PET-MAD-S 1.6 (machine-learned potential) run on MgCd2SeTe2 (No. 156) finished: B_0 = 40 GPa
r2SCAN meta-GGA run on HgZn2Te3 (No. 186) finished: B_0 = 45 GPa